- TlFe(CO3)(SeO3) [R3]: r2SCAN+U+rVV10 calculated density 5.29 g cm⁻³